vacant O site near the boundary between non-crystalline HfO2 and non-crystalline InGa3Zn2O8, 0.2 Å deep in a-HfO2, measured from interface 1 by TASK (remark: one site in one model; one charge is only metastable; includes a wider rearrangement of the stack; a lower structure may be missing; the same calculation in HSE06 missed its lab check) → Et − Ev (+2/0), a-InGa3Zn2O8 3.31 eV
V_O–H complex near the a-Al2O3/a-InGa3Zn2O8 interface, 0.4 Å deep in a-Al2O3, measured from interface 2 by r²SCAN (remark: one site in one model; one charge is only metastable; the passivant doesn't stay bonded at the defect; includes a wider rearrangement of the stack; the same calculation in HSE06 missed its lab check) → Et − Ev (+3/+1), a-InGa3Zn2O8 1.92 eV